Task: estimate the transition-state theory on ωB97M-V//r2SCAN+rVV10 result for Co(CO)3(NO) adsorbed on a full inhibitor layer of (dimethylamino)trimethylsilane (bound by SiMe3(NMe2) + H* → SiC3H9* + C2H7N; 0.7 per nm²) on methylated amorphous SiO2 (a model of SiOCH), with 2.8 Si-CH3 and 1.4 OH per nm² (1.45 nm² cell) (remark: not checked against measurements; its electronic state is in doubt; one patch of a glass that a learned potential made; the slab may have a lower form; with estimated vibrations).
Answer: Arrhenius activation energy of molecular desorption at 250 °C 0.47 eV, decadic logarithm of the molecular desorption rate constant in s⁻¹ at 150 °C 11.1, decadic logarithm of the molecular desorption rate constant in s⁻¹ at 250 °C 12.2 and decadic logarithm of the molecular desorption rate constant in s⁻¹ at 350 °C 12.9

Task: estimate the transition-state theory on optB88-vdW//r2SCAN+rVV10 result for bis(ethylcyclopentadienyl)ruthenium adsorbed on a full inhibitor layer of aniline (bound by aniline → C6H6N* + H*; 1.7 per nm²) on clean a-HfO₂ surface (1.19 nm² cell) (remark: not checked against measurements; crowded by its periodic images; one patch of a glass that a learned potential made; with estimated vibrations).
Answer: Arrhenius activation energy of molecular desorption at 250 °C 1.09 eV, decadic logarithm of the molecular desorption rate constant in s⁻¹ at 150 °C 5.2, decadic logarithm of the molecular desorption rate constant in s⁻¹ at 250 °C 7.7 and decadic logarithm of the molecular desorption rate constant in s⁻¹ at 350 °C 9.4